{"compound": "β-Si3N4", "space_group": "P6_3/m", "system": "vacant silicon site (Va(Si)), charge -1, spin 1/2, about C1 symmetry, nucleus: Si with 4 N at 1.69 to 1.74 Å, 1.69 Å from the atom with the most spin", "method": "HSE06 hybrid DFT", "remark": "the isotropic part lacks core polarization", "isotropic part of the ²⁹Si hyperfine tensor [MHz]": 24.6, "silicon-29 dipolar hyperfine coupling constant (A∥ − A_iso)/2 [MHz]": -2.57}